formula	system	theory	remark	result
TiSi2O6 (amorphous)	reaction Si-O + H2O → Si-OH + H-O of one molecule with one Si-O bond, for one representative 1.61 Å Si–O bond, attacked Si coordinated by 4 O, leaving O by 2 Si, Si–O–Si angle 134°	r2SCAN+rVV10	a learned potential made the glass; other bonds change too; the attacked bond doesn't fully break; counted from a lower form of the glass	ZPE(products) − ZPE(free reactant molecule) − ZPE(empty glass) 0.13 eV
Ta(110) + 3.3 F nm⁻² (terrace)	etch step *TaF3 + *F → TaF4(g) (the Ta is an adatom, and takes F from the terrace), simulation cell with a 1.23 nm² cross-section parallel to the surface	r2SCAN+rVV10	the initial surface has a lower form; the open-shell product is less sure	ZPE correction to the reaction energy with products fully separated -0.02 eV
otherwise bare Ge(001)-(2×1)	reaction SiH2Cl* → SiHCl* + H* (decomposition of an adsorbed fragment; the group's H moves to a surface Ge atom that is two bonds from its site, and its Si atom bonds to a surface Ge atom that is two bonds from its site) at the two atoms of one dimer (Ge-SiH2Cl and Sn-Cl), cell cross-section 2.56 nm² parallel to the surface	r2SCAN+rVV10	a state with two lone dangling bonds may have a lower, spin-polarized form; the reference surface relaxed to a lower form	ZPE contribution to the reaction energy ΔE -0.02 eV
clean NiO(100) slab	etch step COF2(g) → COF (on 1 Ni and 1 O) + F (on 2 Ni), with the surface's Ni-O parted (COF2 breaking its C-F bond), simulation cell with a 1.38 nm² cross-section parallel to the surface	r2SCAN+rVV10	no Hubbard U	difference in zero-point vibrational energy between the product and the separated reactants 0.04 eV
chlorinated α-Al2O3(0001) surface: 5.1 terminal Cl per nm², 5.1 bridging OH per nm²	reaction O-H* + InMe3 → O-InMe2* + CH4 (first ligand exchange), calculated in a cell of 1.37 square nanometers	r2SCAN+rVV10	-	ΔZPE (separated reactants → separated products) -0.06 eV
Si(100)-(2×1):I with one I on each dimer atom	etch step (*Si)2(*SiI)SiI + I(g) → Si-I-Si, with the radical bridging the two atoms whose bond has parted (I• breaking the Si-Si back bond), simulation cell with a 1.18 nm² cross-section parallel to the surface	r2SCAN+rVV10	includes the strain of a crowded layer; other bonds change too; without the halogen atom's spin-orbit coupling	difference in zero-point vibrational energy between the product and the separated reactants 0.00 eV
Ge(100)-(2×1):F with one F on each dimer atom	etch step (*Ge)GeF3 + Br(g) → *Ge• + GeBrF3(g) (Br• breaking the last Ge-Ge back bond; once the site has reacted with 2 F2), simulation cell with a 1.28 nm² cross-section parallel to the surface	r2SCAN+rVV10	other bonds change too; without the halogen atom's spin-orbit coupling	ΔZPE of reaction (separated reactants → separated products) 0.00 eV
H-terminated Si0.5Ge0.5(100)-(2×1) with one H per dimer atom	etch step (*Ge)2(*SiH)Ge• + F2(g) → (*Ge)2(*SiH)GeF + F(g) (the dangling bond taking F from F2), computational cell spanning 1.22 nm² in the surface plane	r2SCAN+rVV10	one random arrangement of the alloy; other bonds change too	ΔZPE of reaction (isolated reactants to isolated products) -0.01 eV